DFT results

- PtCo5Al6 (Cmmm): WC net magnetization 0.12 μ_B/atom
- Ga2AlAs2P (P3m1): MS2 (remark: doubtful: it includes the strain energy of another functional's geometry) formation energy -0.44 eV per atom
- Ba₈LaYSe₁₀ (barium lanthanum yttrium selenide) (No. 75): optPBE-vdW electronic DOS in a window of about ±0.4 eV centered on the Fermi energy 0.382 states/eV per atom
- Pt-Ni-Cu-Al compound PtNiCu₃Al₅ (No. 99): r²SCAN-L (remark: doubtful: it includes the strain energy of another functional's geometry) formation energy -0.43 eV per atom
- Y-Pt-Ga compound Y₄Pt₃Ga (No. 25), (001) plane strained biaxially by +1%: r2SCAN electronic DOS in a window of about ±0.2 eV centered on the Fermi energy 0.631 states/eV per atom, strain energy 1.705 meV per atom, average of the two in-plane principal stresses (tension taken as positive) 1.214 GPa
- Rb2Ga2As2O (C2/m): LAK formation energy -1.02 eV per atom
- rock-salt CaO (Fm-3m): r²SCAN+rVV10 computed Eg^dir 4.526 eV; vs observed: smallest direct gap = 6.88 eV (NaCl structure, 2 K, at X)
- La3NbO7 (Pnma), +2.4% biaxial strain in the (100) plane: GW (G0W0@r²SCAN) computed Eg^dir 4.822 eV